Calculated properties

* Al$_{8}$LaY$_{3}$ (space group R3m, #160): r²SCAN wavelength at the reflectance minimum 400 nm, reflectivity at the dip 53 %
* TaNi2Sb2 (space group Pnma): r2SCAN+rVV10 wavelength at the reflectance minimum 630 nm, reflectivity at the dip 45 %
* Ag$_{3}$Li$_{17}$Sn$_{6}$ (space group P31m, #157): r²SCAN wavelength at the reflectance minimum 740 nm, reflectivity at the dip 39 %
* Ir$_{3}$Si$_{2}$ (space group P$\bar{3}$m1, #164): r²SCAN wavelength at the reflectance minimum 740 nm, reflectivity at the dip 38 %